DFT results

Calculations on ThCu2Cs2Se4 (space group C2/m) with r2SCAN+rVV10 yield a formation energy of -1.3 eV/atom. With r²SCAN, we obtain for NpZn3Cs2F12 (space group R-3m) a formation energy of -3.1 eV/atom. With r²SCAN, we obtain for Pt4IrRh3 (space group C2/m) a formation energy of 0.0 eV/atom. Calculations on C6H6LiNO4 (space group P21/c) with r2SCAN+rVV10 yield a formation energy of -0.6 eV/atom. Calculations on Cd2Sb3Br (space group C2/c) with r2SCAN+rVV10 yield a formation energy of -0.3 eV/atom. With r2SCAN+U, we obtain for OsFe2Sr3O9 (space group P-3m1) a formation energy of -2.3 eV/atom. With r²SCAN, we obtain for Al2PdSc3 (space group P4/mmm) a formation energy of -0.6 eV/atom. With r²SCAN, we obtain for NaTbF4 (space group I41/amd) a formation energy of -4.0 eV/atom.